## pair of neutral K and Cr atoms in vacuum, zero of energy at infinitely separated atoms, lowest electronic state obtained
scalar-relativistic PBE0 results
remark: not checked against measurements
interatomic potential at 0.2 Å: 8737.7 eV
interatomic potential at 0.25 Å: 5494.7 eV
interatomic potential at 0.3 Å: 3601.5 eV
interatomic potential at 0.35 Å: 2440.0 eV
interatomic potential at 0.4 Å: 1699.0 eV
interatomic potential at 0.45 Å: 1222.5 eV

## pair of neutral Fe and Tc atoms in vacuum, zero of energy at infinitely separated atoms, lowest electronic state obtained
scalar-relativistic PBE0 results
remark: not checked against measurements
interatomic potential at 2 Å: -0.963 eV

## pair of neutral O and Te atoms in vacuum, zero of energy at infinitely separated atoms, lowest electronic state obtained
scalar-relativistic CCSD(T) results
remark: not checked against measurements
interatomic potential at 0.5 Å: 849.3 eV
interatomic potential at 0.6 Å: 478.5 eV
interatomic potential at 0.7 Å: 284.6 eV
interatomic potential at 0.8 Å: 177.9 eV
interatomic potential at 0.9 Å: 113.8 eV
interatomic potential at 1 Å: 69.18 eV

## pair of neutral P and Re atoms in vacuum, zero of energy at infinitely separated atoms, lowest electronic state obtained
scalar-relativistic MP2 results
remark: not checked against measurements
interatomic potential at 0.25 Å: 10431.0 eV
interatomic potential at 0.6 Å: 864.4 eV
interatomic potential at 0.7 Å: 510.6 eV
interatomic potential at 0.8 Å: 313.8 eV

## pair of neutral N and Pt atoms in vacuum, zero of energy at infinitely separated atoms, lowest electronic state obtained
scalar-relativistic ωB97M-V results
remark: not checked against measurements; lacks spin-orbit coupling, which matters here
interatomic potential at 0.8 Å: 141.3 eV
interatomic potential at 0.9 Å: 79.50 eV
interatomic potential at 1 Å: 44.19 eV
interatomic potential at 1.1 Å: 23.41 eV
interatomic potential at 1.2 Å: 11.03 eV
interatomic potential at 1.3 Å: 3.763 eV

## pair of neutral C and Co atoms in vacuum, zero of energy at infinitely separated atoms, lowest electronic state obtained
scalar-relativistic PBE0 results
remark: not checked against measurements
interatomic potential at 0.35 Å: 918.2 eV
interatomic potential at 0.4 Å: 656.5 eV
interatomic potential at 0.45 Å: 475.4 eV
interatomic potential at 0.5 Å: 344.3 eV
interatomic potential at 0.6 Å: 178.0 eV
interatomic potential at 0.7 Å: 91.50 eV

## pair of neutral Rh and Pd atoms in vacuum, zero of energy at infinitely separated atoms, lowest electronic state obtained
scalar-relativistic LDA results
remark: not checked against measurements
interatomic potential at 0.8 Å: 554.4 eV
interatomic potential at 0.9 Å: 326.4 eV
interatomic potential at 1 Å: 198.0 eV
interatomic potential at 1.1 Å: 122.8 eV
interatomic potential at 1.2 Å: 76.80 eV
interatomic potential at 1.3 Å: 47.02 eV

## pair of neutral Mn and Mo atoms in vacuum, zero of energy at infinitely separated atoms, lowest electronic state obtained
scalar-relativistic MP2 results
remark: not checked against measurements
interatomic potential at 0.7 Å: 525.7 eV
interatomic potential at 0.8 Å: 288.4 eV
interatomic potential at 0.9 Å: 162.2 eV
interatomic potential at 1 Å: 91.98 eV
interatomic potential at 1.1 Å: 50.49 eV
interatomic potential at 2 Å: 1.272 eV